formula, symmetry, case, method, result
La2PtAl6Si4(10-11) surface, "R-3m, no. 166", 7.2 Å film, r2SCAN meta-GGA, workfunction 3.61 eV
Fe3CoNi, P4mm, -, r2SCAN meta-GGA, DOS within ~0.2 eV of EF 0.718 states/eV per atom; spin polarisation of the electronic states near the Fermi level -63.63 %; maximum local spin moment 2.831 Bohr magnetons
TaV5W6, -, "(001) film, about 13 Å thick ({110} on the underlying cubic axes), with Hf for the outermost V", HSE06 hybrid DFT, workfunction 4.94 eV
Ir2Rh9Pt, "P4/mmm, no. 123", -, DFT (PBEsol), DOS within ~0.4 eV of EF 1.288 states/eV per atom